First-principles data

- Al (Fm-3m), free-standing 2.11 nm diameter [100] nanowire, 88 atoms per repeat: PBEsol on rescaled r2SCAN geometries (remark: not checked against measurements) energy ΔE above the bulk crystalline phase (T = 0 K) 0.226 eV/atom, surface excess energy based on nominal area at 0 K 1.19 J m-2
- NbP (I41md, no. 109), freestanding [110]-oriented nanowire, 0.66 nm in diameter,, 10 atoms per repeat, as Nb5P5: PBEsol on rescaled r2SCAN geometries (remark: not checked against measurements; partly reconstructed from the ideal cut) energy ΔE above the bulk crystalline phase (T = 0 K) 1.086 eV/atom, surface excess energy based on nominal area at 0 K 1.81 J m-2